Calculated properties

[r2SCAN] CsCaP [P4/nmm], +1% isotropic strain within the (001) plane: (001) out-of-plane strain = -0.834 %
[HSE06] Pt5In [P-62m] (remark: without LO-TO splitting): highest-frequency Γ mode without LO–TO splitting = 174 1/cm
[r2SCAN] MgYZn2Pb [I-4m2]: cell length a = 4.293 Å, c lattice constant = 11.69 Å, crystal density = 6.951 g/cc, mean nearest-neighbour distance = 2.691 Å
[MACE-MPA-0 (machine-learned potential)] VFe2 [I4/mmm]: mean atomic volume = 12.1 A^3/atom
[HSE06] RuRh2Al3 [P4/mmm]: bulk modulus K = 220 GPa
[PBEsol] LiNbO2 [P63/mmc]: lowest Γ-point phonon frequency excluding acoustic modes (imaginary reported as negative) = 70.55 1/cm, mean κ_lat (T = 300 K) = 22.61 W/mK, lattice thermal conductivity κ_⊥ (normal to c) at room temperature = 31.37 W/mK, isotropic average of the lattice thermal conductivity tensor at room temperature in the absence of isotopic disorder = 23.01 W/mK
[PBEsol] Hf3ZrCN3 [Pmm2]: Hill shear modulus = 178.8 GPa, Young's modulus (Voigt–Reuss–Hill average) = 439.8 GPa, Voigt-Reuss-Hill Poisson ratio ν_VRH = 0.229, longitudinal sound velocity v_l (polycrystalline) = 6.502 km/s, v_t (polycrystal) = 3.853 km/s, elastic-constant Debye temperature T_D = 559.2 K
[r2SCAN] W2Nb5 [R-3m], constrained to the Ta2Nb5 lattice: mean density of states in a window of roughly ±0.2 eV centred on E_F = 1.136 states/eV per atom
[HSE06] Y2In2AlN5 [R-3m]: crystal density = 6.747 g/cc, mean nearest-neighbour distance = 2.296 Å, cell length a = 3.299 Å, c lattice constant = 39.51 Å, average Y-site bond length (6 nearest neighbors) = 2.364 Å
[r2SCAN+rVV10] Ge3S5Se [Cm], +2% isotropic strain within the (001) plane: calculated band-gap energy = 0.51 eV
[HISS+SOC] InGa3AlP5 [R3m]: calculated band-gap energy = 2.13 eV
[HSE06] TiMoRu2 [Cmcm]: mean density of states in a window of roughly ±0.2 eV centred on E_F = 0.573 states/eV per atom